Computed values

Within transition-state theory on HSE06-D3(BJ) on r2SCAN+rVV10 geometries, one F atom on free-standing graphene with a divacancy whose 4 rim atoms each carry one H (remark: not checked against measurements; the highest hop lies on one face, not in the crossing; rough, by a factor of ten or more; no tunnelling) is found to have a decadic logarithm of the rate coefficient in s⁻¹ for surmounting the through-sheet barrier from the landing site at 25 °C of -23.5 and a decadic logarithm of the rate coefficient in s⁻¹ for surmounting the through-sheet barrier from the landing site at 400 °C of -3.0.
one Cl atom on free-standing graphene with a single C vacancy whose 3 rim atoms are replaced by N was studied in transition-state theory on rev-vdW-DF2 on r2SCAN+rVV10 geometries (remark: not checked against measurements; bonds of the sheet break open; the atom probably desorbs more easily than it passes; rough, by a factor of ten or more; no tunnelling), where its decadic logarithm of the rate coefficient in s⁻¹ for surmounting the through-sheet barrier from the landing site at 25 °C equals -79.2 and its decadic logarithm of the rate coefficient in s⁻¹ for surmounting the through-sheet barrier from the landing site at 400 °C equals -28.5.